DFT results

hydrogen-terminated silicon (111) surface (one H per topmost atom) after replacing 7.8 hydrogen atoms per square nanometer with fluorine, recoil ejection of SiF from the surface, SiF group with 3 Si–Si bonds to the solid and its Si at 1.61 Å below the outermost atom, launched as a whole with 7.607 eV along the outward normal, 1.15 nm² surface cell, T = 0 K, single trajectory by r2SCAN molecular dynamics => out-of-plane translational kinetic energy of the SiF group at time 114.76 fs 0.94 eV